First-principles data

Calculations on monoclinic HfO2 in #14 (threefold-coordinated O site) with HSE06 yield a nearest-neighbor O–Hf distance of 2.03 Å, a k_stretch(O–Hf) for the nearest Hf of 7.2 eV/Å², a d(O–Hf) for the 2nd closest Hf atom of 2.04 Å, a bond-stretching force constant between oxygen and its 2nd closest hafnium atom of 6.5 eV/Å², an O–Hf distance (3rd nearest Hf atom) of 2.12 Å and a spring constant for stretching between oxygen and the 3rd closest hafnium atom of 4.1 eV/Å².